Task: estimate the DFT (r2SCAN) result for substitutional S on the N site ($\mathrm{S_{N}}$) (next to 6 Ti) in titanium vanadium aluminum nitride (Ti$_{2}$V$_{2}$AlN$_{3}$) in #194 (doped with 16.7% sulfur).
Answer: electronic density of states near the Fermi level (within about 0.4 eV) 0.586 states/eV per atom

Q: What does DFT (r2SCAN) give for calcium ruthenium rhodium silicide (Ca$_{2}$RuRh$_{3}$Si$_{4}$) in #115?
A: The electronic density of states near the Fermi level (within about 0.4 eV) is 0.360 states/eV per atom.

Q: What does r2SCAN+SOC give for substitutional Sb on the P site (SbP) in HfZrAsP in #186 (1 in every 8 substituted)?
A: The electronic density of states near the Fermi level (within about 0.4 eV) is 0.285 states/eV per atom.

Q: What does DFT-PBEsol give for Bi substituting for Ag in Ti2Ag in I4/mmm (1 in 9)?
A: The electronic density of states near the Fermi level (within about 0.4 eV) is 0.880 states/eV per atom.

Task: estimate the DFT (r2SCAN) result for a neutral vacancy on the Sn sublattice (VSn) in intermetallic In$_{5}$Sn in #155 (24 atoms/cell) (remark: doubtful).
Answer: electronic density of states near the Fermi level (within about 0.4 eV) 0.466 states/eV per atom

Q: What does DFT-PBEsol give for L11 PdAg?
A: The electronic density of states near the Fermi level (within about 0.4 eV) is 0.498 states/eV per atom.

Q: What does r2SCAN+SOC give for intermetallic AuInBi in #156?
A: The electronic density of states near the Fermi level (within about 0.4 eV) is 0.390 states/eV per atom.

Task: estimate the DFT-PBEsol result for substitutional I on the Te site (ITe) (4-fold site) in palladium telluride (Pd$_{3}$Te$_{4}$) in #12 (1 in every 16 substituted).
Answer: electronic density of states near the Fermi level (within about 0.4 eV) 0.511 states/eV per atom

Task: estimate the DFT-PBEsol result for intermetallic CoRu$_{8}$ in #12.
Answer: electronic density of states near the Fermi level (within about 0.4 eV) 1.106 states/eV per atom

Task: estimate the DFT (r2SCAN) result for the neutral Ni self-interstitial ($\mathrm{Ni_{i}}$) in yttrium nickel telluride (Y$_{2}$Ni$_{2}$Te) in #187 (35 atoms/cell).
Answer: electronic density of states near the Fermi level (within about 0.4 eV) 0.797 states/eV per atom

Task: estimate the DFT (r2SCAN) result for substitutional C on the N site (CN) in iron platinum nitride (Fe$_{3}$PtN) in #221 (doped with 25% carbon).
Answer: electronic density of states near the Fermi level (within about 0.4 eV) 0.686 states/eV per atom, spin polarisation in the vicinity of the Fermi level -71.78 %, total spin magnetic moment of the cell 35.49 μB and maximum spin magnetic moment on a single atom 2.811 μB

Task: estimate the HSE12s result for substitutional Ta on the Nb site ($\mathrm{Ta_{Nb}}$) in intermetallic NbVMo$_{6}$ in #123 (1 in every 4 substituted).
Answer: electronic density of states near the Fermi level (within about 0.4 eV) 0.421 states/eV per atom